compound & symmetry & system & functional & remark & CBM effective mass [m_0] \\
\hline
CdPbSe2 & P3m1, No. 156 & - & vdW-DF3-opt1 & - & 0.20 \\
Zn2Si2P3Bi & C2, No. 5 & - & PBEsol & doubtful & 0.27 \\
Al5InP2As4 & P3m1, No. 156 & - & PBEsol & - & 0.34 \\
Ba3SSe2 & Immm, No. 71 & strained +3% in shear between [001] and [100] & HSE06 & doubtful & 0.42 \\
zircon-type VLaO4 & - & - & PBEsol & - & 1.19 \\
Mg3PbZn2S6 & P1 & on the lattice of Mg3HgZn2S6 & r2SCAN & - & 0.58 \\
C24H16S2 & P21/c, No. 14 & pressurized to 0.5 GPa & LDA & - & 2.05 \\
NbCu3Se3Te & R3m, No. 160 & - & LDA & - & 1.00 \\
AlGa5P2As4 & Pmm2, No. 25 & - & optB88-vdW & - & 0.06 \\
Cs2PuCl6 & P-3m1 & - & PBEsol & doubtful & 3.28 \\
C2H10BN & P21/c & at 3 GPa & r²SCAN+D3(BJ) & - & 0.93 \\
C18H18Br2N2O2 & P-1, No. 2 & pressurized to 1 GPa & sX-LDA & doubtful & 1.84 \\
WTl3O3F3 & R3, No. 146 & pressurized to 8 GPa & PBEsol & - & 0.65 \\
C2Cl16Si6 & P-1 & at 3 GPa & HSE06+D3 & - & 1.04 \\
AlZnCuSe3 & Cm, No. 8 & - & r2SCAN & - & 0.14 \\
NiPt2Ti3Si3 & P3m1, No. 156 & uniaxial strain ∥ [11-20]: +2% & PBEsol & doubtful & 2.04 \\
CdCu2SiS2Se2 & C2, No. 5 & strained +1.5% in shear between [100] and [010] & PBEsol+D3(BJ) & - & 0.11 \\
VTiF6 & I4/mmm, No. 139 & - & PBEsol & doubtful & 1.05 \\
Zn3BeSe4 & P-43m, No. 215 & uniaxial strain ∥ [001]: -3% & LDA & - & 0.12 \\
Zn3Pb2S2Se3 & Imm2, No. 44 & - & WC & doubtful: the gap is so narrow that the bands may be inverted & 1.37 \\
LiNbS3 & R-3 & - & PBEsol & - & 0.83 \\
C38H40Cl6N6O2S2 & P-1, No. 2 & pressurized to 2 GPa & mBEEF & doubtful & 1.00 \\
UCa2Sb2O10 & C2/m, No. 12 & - & r²SCAN+D3(BJ) & doubtful & 8.34 \\
HgCdBeSe3 & P3m1, No. 156 & +1% biaxial strain parallel to (0001), zero out-of-plane strain & PBEsol & doubtful: the gap is so narrow that the bands may be inverted & 0.04 \\